Simulation summary

crystal; space group; system; method; remark; result
HgGeO₃; R3̄, No. 148; -; r2SCAN+rVV10; -; net magnetic moment 0.00 μB per atom
Hf2Ti2MoSn3; C2/m; -; r2SCAN; -; volume 19.6 Å³ per atom
annealed (1250 °C/0.001 s) Si stack of 45 nm at 4×10²⁰ P/cm³ over 1×10¹⁸ In/cm³; -; -; VASP (LDA); -; "drive-in 4.88 nm; sheet resistance 110 Ω/sq; slope at the junction 0.723 nm/decade; active dopant at the surface 35.4 10¹⁹ cm⁻³"
Si: the Si(001) surface with 1 C and 2 O added, structure c9ccf3; -; -; our DFT code (PBEsol); -; energy from the start -0.26 eV
BaYPd2; Pmmn; (001) surface; r2SCAN; -; surface energy 0.22 J/m²
AcSBr; Pbca, No. 61; (211) surface plane; r2SCAN+rVV10; -; surface energy 0.52 J/m²
RuVN; P3m1, No. 156; -; r2SCAN+rVV10; -; net magnetic moment 0.00 μB per atom
Al₈Ga₂₈N₃₆ containing magnesium as an impurity; -; -; VASP (PBE+U); -; "level above the valence edge 0.3681 eV; log10 of the hole capture coefficient -4.72 cm³/s; DLTS peak temperature 150 K; luminescence energy 2.90 eV"
Mo8B4H; P-42m; -; r2SCAN; -; formation energy -0.28 eV per atom
Th₂BiSb₃; P4̄m2, No. 115; (111) surface plane; r2SCAN+rVV10; -; work function 4.09 eV
EuF₃; P6₃/m, No. 176; -; r2SCAN; the magnetic order is undecided; net magnetic moment 1.50 μB per atom
La₃Cu₄Zn₄; Immm, No. 71; -; r2SCAN; -; formation energy -0.25 eV per atom